Compound	Space group	Method	net magnetization [T]
Tl3NpSe4	C2/c	r2SCAN+rVV10	0.15
Ag2UBr6	R-3	r2SCAN+U	0.082